First-principles data

As1 Au3 Se3 (R3c, #161), compare: mixture; GGA-PBE; band gap in PBE 1.13 eV
pyrophyllite dehydroxylate (Al2Si4O11), compare: mixture; GGA-PBE; band gap in PBE 4.24 eV
cotunnite HfO2 (Pnma), compare: structure; GGA-PBE; band gap in PBE 3.45 eV [experiment: HfO2 (phase not stated): band gap = 6.0 eV (gate oxide)]